MoSi2 [I4/mmm], Mo_Si-V_Si pair by PBEsol + transition-state theory with r2SCAN vibrations (remark: the same calculation in r2SCAN missed its lab check on diffusion in compounds; a lower path may exist; uses lower magnetic states in which it wasn't relaxed) → log10 D_d ∥ c (defect diffusivity in cm²/s, T = 300 °C) -27.4
Ni adatom on Ni/Si-terminated δ-Ni2Si(101), unreconstructed surface, lowest-energy termination by r2SCAN + transition-state theory with r2SCAN vibrations (remark: this method missed its lab check on pure metals' adatoms; may include the magnetism of the slab's underside; uses lower magnetic states in which it wasn't relaxed) → log10 D_defect (cm²/s) at 300 °C, ∥ [010] -8.0, lg(δD) for surface mass transport parallel to [010], δD in cm³/s, T = 100 °C, stoichiometric crystal -27.4, lg(δD) for surface mass transport parallel to [010], δD in cm³/s, T = 300 °C, stoichiometric crystal -21.5, lg(δD) for surface mass transport parallel to [010], δD in cm³/s, T = 400 °C, stoichiometric crystal -19.9
atomic silicon adsorbed on the Si-terminated (112) surface of WSi2 in the C11b structure, most stable rearrangement of the surface atoms found with 1×1 periodicity by r2SCAN + transition-state theory with r2SCAN vibrations (remark: this method missed its lab check on pure metals' adatoms; this form of the face wouldn't be stable in equilibrium) → log10 of the single-defect diffusivity transverse to [11-1] in cm² s⁻¹ at 300 °C -7.4